Computed values

Within r²SCAN, a neutral Zn-site vacancy (site 1 of 5) in Zn₅HgSe₆ [No. 1] (24-atom cell, from the pure elements) is found to have a defect formation energy of 3.5 eV.
Neutral interstitial H in alpha-NiK₃O₂ (24-atom cell, from the pure elements) was studied in HSE06 (remark: doubtful: it includes the strain energy of another functional's geometry), where its defect formation energy equals 0.3 eV.
A neutral Ga-on-Ca antisite in Ca2ZnGa7 [P-4m2] (30-atom cell, from the pure elements) was studied in r²SCAN, where its defect formation energy equals 2.9 eV.
Neutral antisite Ga on the Zn sublattice in Ga₂Zn₂YSr [No. 164] (24-atom cell, from the pure elements) was studied in HSE06 (remark: doubtful: it includes the strain energy of another functional's geometry), where its defect formation energy equals -0.2 eV.
Within PET-OMat-S (machine-learned potential), a neutral Mn-site vacancy in Al₂Mn₂YC [No. 123] (24-atom cell, from the pure elements) is found to have a defect formation energy of 1.9 eV.
Within HSE06, a neutral Pd-site vacancy (next to 10 Ag and 2 Pd) in Ag₅Pd₃ [No. 65] (32-atom cell, Ag-rich) (remark: doubtful: it includes the strain energy of another functional's geometry) is found to have a defect formation energy of 0.8 eV.
Neutral antisite Se on the Te sublattice in AgLaSeTe [No. 14] (32-atom cell, from the pure elements) was studied in HSE06, where its defect formation energy equals -0.3 eV.
A neutral Sc-site vacancy (next to 3 Ag, 5 Ir and 6 Sc) in AgIr₃Sc₄ [No. 166] (32-atom cell, from the pure elements) was studied in r²SCAN+SOC (remark: doubtful: it includes the strain energy of another functional's geometry), where its defect formation energy equals 3.3 eV.
A neutral Mg-site vacancy in GaCr₃Mg₂S₈ [No. 166] (28-atom cell, from the pure elements) was studied in SOGGA (remark: not the ground state; doubtful: it includes the strain energy of another functional's geometry), where its defect formation energy equals 3.8 eV.
Within HSE06, a neutral Mo vacancy (site 1 of 2) in BaMo6Te6 [P-6] (26-atom cell, from the pure elements) (remark: doubtful: it includes the strain energy of another functional's geometry) is found to have a defect formation energy of 2.8 eV.
Neutral interstitial N in Ir₃Ti₅ [No. 193] (32-atom cell, from the pure elements) was studied in LDA (remark: doubtful: it includes the strain energy of another functional's geometry), where its defect formation energy equals -4.2 eV.
Within r²SCAN, neutral antisite Sb on the Y sublattice (next to 3 As and 3 Te) in Y₈SbAs₃Te₄ [No. 166] (32-atom cell, from the pure elements) is found to have a defect formation energy of 3.8 eV.